Neutral Ta on the Mo site (Ta_Mo) (site 2 of 2) in TaMo2VS8 (#156) (36-atom host supercell, chemical potentials taken from the elemental phases) was studied in rVV10, where its defect formation enthalpy ΔH_f equals -0.53 eV.

Within PET-OMat-S (machine-learned potential), the neutral Pt vacancy (VPt) (next to 3 Ca and 6 Ge) in PtCaGe (#157) (27-atom host supercell, chemical potentials taken from the elemental phases) is found to have a defect formation enthalpy ΔH_f of 2.05 eV.

Within r2SCAN+SOC, the neutral Y vacancy (VY) in AlSc2YC (#123) (30-atom host supercell, chemical potentials taken from the elemental phases) is found to have a defect formation enthalpy ΔH_f of 4.83 eV.

Within HSE06, neutral vanadium on the Ru site in RuV7 (#229) (32-atom supercell, Ru-rich conditions) (remark: doubtful: it includes the strain energy of another functional's geometry) is found to have a defect formation enthalpy ΔH_f of 1.76 eV.

Within r2SCAN+rVV10, the neutral Ga vacancy (VGa) in Ga2CuRh2MnTi2 (#115) (32-atom host supercell, chemical potentials taken from the elemental phases) is found to have a defect formation enthalpy ΔH_f of 3.70 eV.

A neutral W-on-Cr antisite in CrV2WN4 (P-6m2) (32-atom cell, from the pure elements) was studied in PET-OMat-S (machine-learned potential), where its defect formation enthalpy ΔH_f equals 0.36 eV.

A neutral S vacancy (site 8 of 8) in Mg3CdZn4S8 (Cm) (32-atom cell, from the pure elements) was studied in HSE06 (remark: doubtful: it includes the strain energy of another functional's geometry), where its defect formation enthalpy ΔH_f equals 3.29 eV.

The neutral Cu vacancy (VCu) (next to 6 Cu and 6 Pt) in Cu5Pt7 (#25) (36-atom supercell, Cu-rich conditions) was studied in LDA (remark: doubtful: it includes the strain energy of another functional's geometry), where its defect formation enthalpy ΔH_f equals 1.66 eV.

Within r2SCAN, the neutral Co vacancy (VCo) in CuCoLa2C (#123) (30-atom host supercell, chemical potentials taken from the elemental phases) is found to have a defect formation enthalpy ΔH_f of 2.84 eV.

Within r2SCAN+SOC, neutral In on the Pd site (InPd) in In2Cu2PdPtZr2 (#115) (32-atom host supercell, chemical potentials taken from the elemental phases) (remark: doubtful: it includes the strain energy of another functional's geometry) is found to have a defect formation enthalpy ΔH_f of 1.96 eV.

The neutral Sb vacancy (VSb) (site 4 of 5) in Ga4In3As2Sb5 (#1) (28-atom host supercell, chemical potentials taken from the elemental phases) was studied in r2SCAN, where its defect formation enthalpy ΔH_f equals 2.73 eV.

Within HSE06+D3(BJ), neutral Se on the Mo site (SeMo) (next to 6 S) in Mo3WS4Se4 (#187) (36-atom host supercell, chemical potentials taken from the elemental phases) (remark: doubtful: it includes the strain energy of another functional's geometry) is found to have a defect formation enthalpy ΔH_f of 5.89 eV.